Computed values

Hf4ZrCo5 (P4/mmm)
functional: r²SCAN
formation energy: -0.39 eV per atom